When FeRu2V (Fm-3m, No. 225) is calculated with SevenNet-l3i5 (machine-learned potential) (remark: without LO-TO splitting), the ω_max(Γ) is 149 1/cm.
When In4P2AsSb (P-4m2) (at 8 GPa) is calculated with r2SCAN meta-GGA, the lowest optical phonon frequency at Γ (imaginary shown as negative) is 27.30 1/cm.
We ran PET-OMat-S (machine-learned potential) on PbHgS2 (P-4m2) (remark: without LO-TO splitting) and found that its ω_max(Γ) is 227 1/cm.
When CCo3Zn (Pm-3m, No. 221) (nonmagnetic calculation) is calculated with DFT (PBEsol), the volume per atom is 10.1 Å^3/atom.
We ran DFT (PBEsol) on CHfSiTi (R3m, No. 160) and found that its D_calc is 7.888 g/cm3, its average distance from each atom to its closest neighbor is 2.297 Å, its a-axis length is 3.142 Å, its unit-cell parameter c is 19.68 Å and its average of the 6 shortest interatomic distances from the Si site is 2.753 Å.
We ran DFT-LDA on BaPb3 (R-3m, No. 166) (-2% [0001] uniaxial strain) and found that its a-axis length is 7.230 Å, its unit-cell parameter c is 24.69 Å, its D_calc is 10.15 g/cm3, its average distance from each atom to its closest neighbor is 3.319 Å, its shortest Ba–neighbor distance in the first coordination shell is 3.518 Å and its d_max from Ba to its first coordination shell is 3.627 Å. Experiment gives unstrained BaPb3 (Mg3In type, R-3m) a density of 9.62 g/cm³ (single crystal, X-ray density, single-crystal X-ray diffraction). Experiment gives unstrained BaPb3 (hR36, R-3m) a = 7.298, c = 25.765 Å.
When Heusler Co2GaMn (Fm-3m, No. 225) is calculated with DFT (PBEsol), the elastic stiffness c12 is 189.3 GPa, the elastic stiffness c44 is 159.8 GPa, the highest spin magnetic moment among all atomic sites is 2.659 Bohr magnetons, the Poisson's ratio νH in the Hill approximation is 0.309, the isotropic aggregate VP is 6.204 km s⁻¹ and the polycrystalline transverse sound velocity is 3.263 km s⁻¹. Measurements on Co2GaMn (Fm-3m) find an ordered moment of 3 μB (L21, for Mn).
We ran MS2 on MoS8SnZr2 (P3m1, No. 156) and found that its theoretical energy gap is 0.00 eV.
When InS2Sb (P-6m2, No. 187) is calculated with PET-MAD-S 1.6 (machine-learned potential), the lowest optical phonon frequency at Γ (imaginary shown as negative) is -49.82 1/cm.
When MnCoPtNi (Pmmm) is calculated with PET-OMat-S (machine-learned potential) (remark: without LO-TO splitting), the ω_max(Γ) is 243 1/cm.
We ran DFT (PBEsol) on GePb7Sn4 (Cm, No. 8) and found that its volume per atom is 37.4 Å^3/atom.
When AlGa2O6Sc (Cm, No. 8) (under biaxial strain of -1.5% in the (100) plane) is calculated with LAK (remark: doubtful), the directionally averaged hole effective mass (harmonic mean) is 2.423 m_0.
When NbO8V2W (Cmm2, No. 35) is calculated with DFT (PBEsol), the a-axis length is 6.622 Å, the lattice parameter b is 6.689 Å, the unit-cell parameter c is 5.718 Å, the D_calc is 6.643 g/cm3, the average distance from each atom to its closest neighbor is 1.937 Å and the shortest V–neighbor distance in the first coordination shell is 1.899 Å.
When Al2Bi2Ga3Sb3 (R3m, No. 160) is calculated with DFT (PBEsol), the a-axis length is 4.391 Å, the unit-cell parameter c is 53.84 Å, the D_calc is 5.797 g/cm3 and the average distance from each atom to its closest neighbor is 2.677 Å.
When SSeSn3Te (Imm2, No. 44) is calculated with DFT (PBE), the volume per atom is 28.8 Å^3/atom.
We ran SevenNet-l3i5 (machine-learned potential) on AlIn2N4Sb (I-4, No. 82) and found that its E_form is -0.10 eV atom⁻¹.
When TiSn2SSe5 (P3m1) (+1.5% uniaxial strain along [11-20]) is calculated with HSE03, the theoretical energy gap is 0.55 eV.
We ran r2SCAN meta-GGA on AsPd3 (I-4, No. 82) (under biaxial strain of +1% in the (001) plane) and found that its a-axis length is 10.17 Å, its unit-cell parameter c is 4.775 Å, its D_calc is 10.59 g/cm3, its average distance from each atom to its closest neighbor is 2.498 Å, its shortest As–neighbor distance in the first coordination shell is 2.481 Å and its d_max from As to its first coordination shell is 2.727 Å. Experiment gives unstrained AsPd3 (Fe3P type, I-4) a = 9.974, c = 4.822 Å (powder X-ray diffraction) and a density of 10.91 g/cm³ (X-ray density).
When orthorhombic NiGe (Pnma) (-2.4% biaxial strain in the (001) plane) is calculated with DFT (PBE), the theoretical energy gap is 0.00 eV.
When ordered InP0.5Sb0.5 (P3m1, No. 156) (under biaxial strain of -2.4% in the (10-10) plane) is calculated with SevenNet-0 (machine-learned potential), the strain energy per atom is 6.141 meV/atom and the mean in-plane stress σ∥ (positive = tensile) is -1.311 GPa.
When zinc blende GaP (cell parameters taken from AlP) is calculated with DFT (PBEsol), the average distance from each atom to its closest neighbor is 2.369 Å and the average of the 4 shortest interatomic distances from the Ga site is 2.369 Å.
When ordered W0.125Mo0.875N (P3m1, No. 156) is calculated with r2SCAN meta-GGA, the E_form is -0.49 eV atom⁻¹.
We ran r2SCAN+rVV10 on MgTi2O4 (Fd-3m) (+2% biaxial strain in the (001) plane) and found that its theoretical energy gap is 0.00 eV.
We ran HSEsol on AlGaO6Sc2 (P-6m2, No. 187) and found that its theoretical min. direct gap is 5.074 eV.
We ran DFT (PBEsol) on CoCu2 (I4/mmm, No. 139) and found that its N(E) within ~0.2 eV of EF is 0.838 states/eV per atom, its mean Fermi velocity ⟨vF⟩ is 3.540 10⁵ m/s, its spin polarization near EF is -63.78 % and its highest spin magnetic moment among all atomic sites is 1.723 Bohr magnetons.
We ran DFT-LDA on Pb4SSeTe2 (C2/m) and found that its D_calc is 8.470 g/cm3, its average distance from each atom to its closest neighbor is 3.022 Å, its a-axis length is 14.44 Å, its lattice parameter b is 4.363 Å, its unit-cell parameter c is 7.555 Å and its β (conventional cell) is 100.0 °.
We ran PET-MAD-S 1.6 (machine-learned potential) on Ag2CuLiLu4S8 (Cm, No. 8) (under biaxial strain of -0.75% in the (001) plane) and found that its volume per atom is 21.0 Å^3/atom.
When F7Na2Ni2Rb (I4/mmm, No. 139) is calculated with PBE+U, the magnetic moment is 0.00 μ_B/atom.
We ran GFN1-xTB (tight binding) on SiGe (R3m) (+2.4% biaxial strain in the (0001) plane) and found that its strain energy per atom is 12.17 meV/atom and its mean in-plane stress σ∥ (positive = tensile) is 3.365 GPa.
We ran DFT-LDA on Zr3Ti3Hg2 (R32) (+2% biaxial strain in the (10-10) plane, other dimensions held) and found that its N(E) within ~0.2 eV of EF is 0.768 states/eV per atom, its strain energy per atom is 12.89 meV/atom and its mean in-plane stress σ∥ (positive = tensile) is 5.502 GPa.
We ran SevenNet-0 (machine-learned potential) on AuI6K2Tl (P4/mmm, No. 123) and found that its volume per atom is 44.6 Å^3/atom.
We ran r2SCAN meta-GGA on BaHgPb (C2/m) and found that its shortest Pb–neighbor distance in the first coordination shell is 3.088 Å and its d_max from Pb to its first coordination shell is 3.284 Å.